Simulation summary

a-HfO$_2$ slab with 6.7 surface OH per nm², reaction [C7H17NO2Si]H* + Hf(NMe2)4 → [C7H17NO2Si]Hf(NMe2)3* + HNMe2 (Hf(NMe2)4 = tetrakis(dimethylamido)hafnium) at a full inhibitor layer of (3-aminopropyl)triethoxysilane (bound by APTES + H* → SiC7H18NO2* + C2H6O; 1.7 per nm²), 1.19 nm² cell | rev-vdW-DF2//r²SCAN+rVV10 (remark: not checked against measurements; one patch of a glass that a learned potential made) | apparent activation energy relative to the separated reactants -0.06 eV | E$_a$ from the adsorbed state 0.73 eV | ΔE$_{rxn}$ (separated reactants → adsorbed products) -0.63 eV | reaction energy from the separated reactants to the separated products -0.19 eV
pristine Ru(0001), reaction Ru(EtCp)2 → C14H17Ru* + H* (by C-H scission; Ru(EtCp)2 = bis(ethylcyclopentadienyl)ruthenium) at a full inhibitor layer of 1,3-diisopropylimidazol-2-ylidene (bound by IiPr → C9H15N2* + ½ H2; 1.9 per nm²), 1.57 nm² cell | rev-vdW-DF2//r²SCAN+rVV10 (remark: not checked against measurements) | apparent activation energy relative to the separated reactants 0.85 eV | E$_a$ from the adsorbed state 1.42 eV | inhibitor-induced shift in transition-state energy (inhibited minus uninhibited surface, each at its best site) 2.68 eV | ΔE$_{rxn}$ (separated reactants → adsorbed products) 0.36 eV
W(110)-(2×1)-O (0.5 ML, threefold hollow sites), reaction Ru(tmm)(CO)3 → C7H5O3Ru* + H* (by C-H scission, on the surface's metal atoms; Ru(tmm)(CO)3 = tricarbonyl(trimethylenemethane)ruthenium), 1.13 nm² cell | RPBE//r²SCAN+rVV10 (remark: r2SCAN+rVV10 missed its lab check on barriers; a structure isn't fully relaxed; the saddle may be that of another motion) | apparent activation energy relative to the separated reactants 1.75 eV